Computed values

We ran HSE06 on r²SCAN geometries on an O atom (bonded to 2 In, 1 Ga and 1 Zn; 3.42 Å from the defect) at an O vacancy with one H 3.8 Å away (charge -1; as H on metal; the missing O was bonded to 3 Ga; the metals nearest to the vacant site are Ga at 1.4 Å, In at 2.1 Å, Zn at 2.4 Å, Ga at 3.3 Å and Ga at 3.4 Å) in a-InGaZnO (In:Ga:Zn = 1:3:2) (remark: such values missed their lab check; a learned potential made the glass; metals trap two of the electrons, and in HSE06 such forms are almost never as stable as charge +1) and found that its ¹⁷O quadrupole coupling constant (C_Q) is -2.06 MHz.

When an O atom (bonded to 3 Ga at 1.79 to 1.97 Å) in amorphous Ga2O3 (defect-free, quenched sample 8) is calculated with HSE06 on r²SCAN geometries (remark: such values missed their lab check; a learned potential made the glass), the ¹⁷O quadrupole coupling constant (C_Q) is 3.27 MHz.